Calculated properties

At the HSE06 level, Sr2Ca4SeTe5 (#12) shows an average distance from Sr to its 6 nearest neighbors of 3.262 Å and an average distance from Ca to its 6 nearest neighbors of 3.186 Å.